Simulation summary

formula	space group	theory	result
RbLi2Bi	Pmmn	a fit to the RPA's screening (on r²SCAN's bands)	inverse screening length μ 1.05 Å⁻¹
MgNiSi(101) surface	Pnma, no. 62	learned potential, on a structure that it relaxed and DFT didn't	H adsorption energy from a machine-learned potential (geometry optimized with that potential, not DFT) -0.44 eV; adsorption energy of CH3 predicted by a machine-learned interatomic potential on its own optimized structure, with no DFT optimization 0.07 eV; adsorption energy difference (H minus CH3) from a machine-learning interatomic potential at its own optimized geometry without DFT reoptimization -0.51 eV